Q: What does transition-state theory on HSE06-D3(BJ)//r²SCAN+rVV10 give for WCl5 adsorbed on a full inhibitor layer of acetylacetone (enol) (bound by Hacac + OH* → C5H7O2* + H2O; 3.6 per nm²) on OH-terminated amorphous Al2O3 (7.2 OH nm⁻²) (lateral cell area: 1.11 nm²) (remark: not checked against measurements; one patch of a glass that a learned potential made; the slab has a lower form; with estimated vibrations)?
A: The Arrhenius activation energy of molecular desorption (400 °C) is 0.59 eV, the log10 of the rate constant of molecular desorption in s⁻¹ (250 °C) is 10.9, the log10 of the rate constant of molecular desorption in s⁻¹ (400 °C) is 12.2 and the log10 of the rate constant of molecular desorption in s⁻¹ (550 °C) is 13.0.

Task: estimate the transition-state theory on optB88-vdW//r²SCAN+rVV10 result for HfCl4 adsorbed on a full inhibitor layer of isopropanol (bound by iPrOH → C3H7O* + ½ H2; 3.8 per nm²), less one molecule per cell, on bare ruthenium(0001) (lateral cell area: 1.57 nm²) (remark: not checked against measurements; the inhibitors move aside, over an unknown barrier; with estimated vibrations).
Answer: Arrhenius activation energy of molecular desorption (250 °C) 2.90 eV, log10 of the rate constant of molecular desorption in s⁻¹ (150 °C) -17.6, log10 of the rate constant of molecular desorption in s⁻¹ (250 °C) -11.0 and log10 of the rate constant of molecular desorption in s⁻¹ (350 °C) -6.5

Q: What does transition-state theory on HSE06-D3(BJ)//r²SCAN+rVV10 give for W(CO)6 adsorbed on amorphous SiO2 with 4.1 OH per nm² (1.45 nm² cell) (remark: not checked against measurements; one patch of a glass that a learned potential made; the slab has a lower form)?
A: The Arrhenius activation energy of molecular desorption (250 °C) is 0.80 eV, the log10 of the rate constant of molecular desorption in s⁻¹ (150 °C) is 8.1, the log10 of the rate constant of molecular desorption in s⁻¹ (250 °C) is 9.9, the log10 of the rate constant of molecular desorption in s⁻¹ (350 °C) is 11.2 and the log10 of the rate constant of molecular desorption in s⁻¹ (450 °C) is 12.0.

Task: estimate the transition-state theory on r²SCAN+rVV10 result for tetrakis(tert-butoxo)hafnium adsorbed on a full inhibitor layer of trimethoxy(propyl)silane (bound by Si(nPr)(OMe)3 → SiC5H13O2* + CH2O* + ½ H2; 2.0 per nm²) on bare tungsten(110) (lateral cell area: 1.48 nm²) (remark: not checked against measurements; with estimated vibrations).
Answer: Arrhenius activation energy of molecular desorption (250 °C) 0.96 eV, log10 of the prefactor of molecular desorption in s⁻¹ (250 °C) 20.8, log10 of the rate constant of molecular desorption in s⁻¹ (150 °C) 9.4, log10 of the rate constant of molecular desorption in s⁻¹ (250 °C) 11.6 and log10 of the rate constant of molecular desorption in s⁻¹ (350 °C) 13.1

Task: estimate the transition-state theory on HSE06-D3(BJ)//r²SCAN+rVV10 result for bis(cyclopentadienyl)dimethylhafnium adsorbed on a full inhibitor layer of acetic acid (bound by AcOH + OH* → C2H3O2* + H2O; 6.7 per nm²), less one molecule per cell, on OH-terminated amorphous HfO2 (6.7 OH nm⁻²) (lateral cell area: 1.19 nm²) (remark: not checked against measurements; one patch of a glass that a learned potential made; with estimated vibrations).
Answer: Arrhenius activation energy of molecular desorption (250 °C) 0.66 eV, log10 of the rate constant of molecular desorption in s⁻¹ (150 °C) 9.9, log10 of the rate constant of molecular desorption in s⁻¹ (250 °C) 11.5 and log10 of the rate constant of molecular desorption in s⁻¹ (350 °C) 12.5

Q: What does transition-state theory on optB88-vdW//r²SCAN+rVV10 give for tetrakis(dimethylamido)hafnium adsorbed on a full inhibitor layer of bis(dimethylamino)dimethylsilane (bound by SiMe2(NMe2)2 + H* → SiC4H12N* + C2H7N; 2.0 per nm²), less one molecule per cell, on β-Si3N4(0001) with 6.0 OH/nm² and 6.0 NH/nm² (lateral cell area: 1.50 nm²) (remark: not checked against measurements; the slab has a lower form; with estimated vibrations)?
A: The Arrhenius activation energy of molecular desorption (250 °C) is 1.32 eV, the log10 of the rate constant of molecular desorption in s⁻¹ (150 °C) is 3.4, the log10 of the rate constant of molecular desorption in s⁻¹ (250 °C) is 6.4 and the log10 of the rate constant of molecular desorption in s⁻¹ (350 °C) is 8.4.

Q: What does transition-state theory on r²SCAN+rVV10 give for tetrakis(dimethylamido)hafnium adsorbed on a full inhibitor layer of butanal (bound by butanal → C4H7O* + ½ H2; 5.6 per nm²), less one molecule per cell, on bare TiN(100) (1.78 nm² cell) (remark: not checked against measurements; with estimated vibrations)?
A: The Arrhenius activation energy of molecular desorption (250 °C) is 0.72 eV, the log10 of the prefactor of molecular desorption in s⁻¹ (250 °C) is 19.1, the log10 of the rate constant of molecular desorption in s⁻¹ (150 °C) is 10.4 and the log10 of the rate constant of molecular desorption in s⁻¹ (250 °C) is 12.1.